{"formula": "Ru at the coincidence interface of W(001) with TiN(001)", "case": "one solute atom per 0.80 nm², matched at 8:9 surface cells, rotated by 45°, TiN strained by -0.2% and -0.2%", "xc": "RPBE", "remark": "not checked against measurements; an idealized interface, with no sites tried inside the TiN", "segregation energy from a substitutional site in bulk W (negative if bound) (most stable site) [eV]": -1.67}
{"formula": "Si–Si bond breaking in Si(OH)3–Si(OH)3 by the F⁻ ion in aqueous medium, a molecular cluster model of silicon", "case": "3 additional explicit water molecules, 1 M etchant, associative mechanism", "xc": "ωB97M-V/C-PCM//B3LYP-D4", "remark": "this method missed its lab check; in ωB97M-V/SMD it lies below a neighboring minimum, so is no barrier from that side", "Gibbs energy of the third transition state relative to the separated reactants (H transfer, 25 °C) [kJ/mol]": 22.5}
{"formula": "gallium mononitride", "case": "Mn(Ga)-Zn(Ga), charge 0, spin 3/2, about Cs symmetry, nucleus: N with 1 Mn at 1.81 Å, 2 Ga at 1.97 Å and 1 Zn at 2.13 Å, 1.81 Å from the atom with the most spin", "xc": "HSE06 hybrid DFT", "isotropic ¹⁴N hyperfine coupling a [MHz]": -4.43, "axial ¹⁴N hyperfine coupling b (A∥ = a + 2b) [MHz]": -2.29, "quadrupole coupling eQVzz/h of ¹⁴N [MHz]": 1.46, "field-gradient asymmetry η": 0.10, "net spin on the atom (in its Voronoi cell) [electrons]": -0.124, "net s spin on the atom (in its PAW sphere) [electrons]": -0.007}
{"formula": "amorphous In-Ga-Zn-O (In:Ga:Zn = 3:1:1)", "case": "Zn atom (bonded to 4 O; 3.51 Å from the defect) at interstitial H (charge +1; as a hydroxyl; nearest metals In at 2.6 Å, Ga at 2.7 Å, In at 2.7 Å, In at 2.9 Å and In at 3.0 Å)", "xc": "LAK on r2SCAN geometries", "remark": "such values missed their lab check; a learned potential made the glass; the sign means little, as η is near 1", "quadrupole coupling C_Q of ⁶⁷Zn [MHz]": -26.6}
{"formula": "GaAlSb2", "sg": "P-4m2, No. 115", "case": "Ru(Al) center, ordered alloy", "xc": "HSE06 hybrid DFT", "remark": "spin-orbit coupling matters here, and is left out; less sure for a partly filled d or f shell; a charge may not be stable", "transition level above valence band (-1/-2) [eV]": 1.05, "transition level below conduction band (-1/-2) [eV]": 0.04}
{"formula": "amorphous In-Ga-Zn oxide (In:Ga:Zn = 5:1:3)", "case": "Zn atom (neighbours O at 1.96, 1.97 and 2.01 Å; H at 1.66 Å; nearest metal Zn at 2.75 Å; 1.66 Å from the defect) at an O vacancy holding one H (charge -1; as H on metal; the missing O was bonded to 2 In and 2 Zn; nearest metals Zn at 1.7 Å, Zn at 2.0 Å, In at 2.3 Å, In at 2.4 Å and Ga at 3.5 Å)", "xc": "HSE06 ΔSCF on r2SCAN geometries", "remark": "not checked against measurements; a learned potential made the glass; it may ionize in a larger cell; metals trap two of the electrons, and in HSE06 such forms are almost never as stable as charge +1; without the cell's charged background, about 0.2 eV higher per unit of positive charge", "core-level Zn 2p binding-energy shift (relative to its element's mean in the defect-free film) [eV]": 0.72}
{"formula": "diamond cubic Si", "sg": "Fd-3m", "case": "Se on Si's site next to Sn on Si's site, charge +1, spin 1/2, about C3v symmetry, nucleus: Se with 3 Si at 2.51 Å and 1 Sn at 2.71 Å, part of the defect, 2.51 Å from the atom with the most spin", "xc": "PBEsol on HSE06 geometries", "remark": "probably depends on the cell's size; the isotropic part lacks core polarization; in a test radical the isotropic part was over 25% off the all-electron value", "isotropic ⁷⁷Se hyperfine coupling a [MHz]": 1295, "axial ⁷⁷Se hyperfine coupling b (A∥ = a + 2b) [MHz]": 2.76}
{"formula": "interstitial Cs in amorphous La2O3", "case": "EF halfway between the valence and conduction band edges", "xc": "DD-PBE0 on r2SCAN geometries", "remark": "not checked against measurements; a learned potential made the glass; this method may prefer other sites", "most stable charge state [e]": 1}